Crystal  Symmetry  Case  Functional  Remark  Result
Br₂-driven aqueous oxidation of Si-H in the Si(OSiH₃)₃-H model cluster of native silicon oxide  -  3 further explicit waters, etchant at 1 mol/L, one-step oxidation  ωB97M-V/SMD//B3LYP-D4  this method missed its lab check; the change with temperature is unreliable  ΔG‡ at 80 °C (maximum rise in G from the reactants or any prior minimum) 75.0 kJ/mol; log10 of the Eyring rate constant per bond (s⁻¹) at 80 °C and 1 M etchant 1.8
short-circuited metal-insulator-metal stack (metal: Ta(110), insulator: wurtzite Zn₀.₆₇Mg₀.₃₃O(0001))  -  8 cation planes thick, ordered alloy with zigzag chains of the rarer cation, bcc Ta strained to fit the film, single domain, planes counted from the interface that the polarization points away from  r2SCAN+rVV10  not checked against measurements; an interface reacted  N(EF) in cation plane 1 0.054 per eV per cation; N(EF) in cation plane 2 0.0079 per eV per cation; N(EF) in cation plane 3 0.0058 per eV per cation; N(EF) in cation plane 4 0.0056 per eV per cation; N(EF) in cation plane 5 0.0047 per eV per cation; N(EF) in cation plane 6 0.0048 per eV per cation
cubic In₂O₃  -  In-site Ca, C2-symmetric In site, charge -1  PBEsol (partly with r2SCAN force constants) + T-matrix  not checked against measurements; the defect's scattering is probably a little low; a charged defect's resonance can depend on the cell's size  frequency of the lowest phonon-scattering resonance, sharp or broad, determined from scattering phase shifts 4.6 THz
TiTaN2  I41/amd  V on Ta's site, an ordered alloy  PBEsol on r2SCAN geometries  not checked against measurements  heat of solution of vanadium (references: bulk V and bulk Ta) 0.21 eV
Cl-terminated α-cristobalite SiO₂(101) (4.9 Cl nm⁻²)  -  etch step (*O)3SiCl + HF(g) + NH3(g) → (*O)2SiClF + *OH + NH3(g) (HF breaking the Si-O back bond, with NH3 as the proton's relay), 1.63 nm² cell  HSE06-D3(BJ)//r2SCAN+rVV10 with a ωB97M-V cluster correction  r2SCAN+rVV10 missed its lab check on barriers  activation energy Ea with respect to the adsorbed reactant state 0.73 eV; E(TS) − E(separated reactants) -0.14 eV; reverse activation barrier with respect to the adsorbed final state 0.26 eV
TiN(111) with a full NH adlayer extending the nitrogen sublattice  -  surface N atom (bonded to H and 3 Ti, and to Zr of the adsorbate; 0.1 Å above the adsorbate-free surface's top heavy atom; one of 2 alike) beside the adsorbed product of the step N-H* + ZrCl4 → N-ZrCl3* + HCl, coverage 1.08 per nm²  r2SCAN on r2SCAN+rVV10 geometries  an idealized termination; the product may have lower forms  Bader effective charge of nitrogen in the ground state -1.59 e; Bader atomic charge q(N) in the core-hole final state, hole charge counted -1.40 e
amorphous gallium zinc oxide with an atomic Ga:Zn ratio of 1:2  -  O atom (bonded to 4 Zn; to 3 Zn without the defect; 3.85 Å from the defect) at interstitial H (charge -1; as a hydroxyl; nearest metals Ga at 2.3 Å, Ga at 2.5 Å, Ga at 2.5 Å, Zn at 3.0 Å and Zn at 3.5 Å)  LAK on r2SCAN geometries  such values missed their lab check; a learned potential made the glass; metals trap two of the electrons, and in HSE06 such forms are almost never as stable as charge +1  oxygen-17 quadrupolar coupling C_Q 1.76 MHz
a-InGaZnO₄ (low density, 5.53 g/cc)  -  O atom (neighbours Ga at 1.83 Å (which has 4 O), In at 2.16 Å (5 O), In at 2.33 Å (6 O), In at 2.44 Å (5 O); 3.4 Å from the defect) at an O vacancy with one H 2.1 Å away (charge 0; as H on metal; the missing O was bonded to 2 In and 1 Zn; the metals nearest to the vacant site are In at 2.1 Å, In at 2.1 Å, Zn at 2.4 Å, Zn at 3.6 Å and Zn at 3.6 Å)  HSE06 on r2SCAN geometries  not checked against measurements; a learned potential made the glass; the structure isn't a minimum in HSE06; it may ionize in a larger cell; this form is never the stable one in HSE06  isotropic hyperfine interaction constant of the ¹⁷O nucleus -47.4 MHz; smallest-magnitude principal component of the oxygen-17 hyperfine interaction -41.8 MHz; ¹⁷O hyperfine tensor eigenvalue of second-largest magnitude -42.0 MHz; principal ¹⁷O hyperfine coupling constant of largest magnitude -58.4 MHz